Computed values

When wurtzite-derived ZnSiN2 is calculated with the Bethe-Salpeter equation for an X-ray absorption spectrum (on r²SCAN's bands) (remark: at one of N's 2 sites), the cross-section at the first peak of the N K edge by the Bethe-Salpeter equation is 2.36 Mb.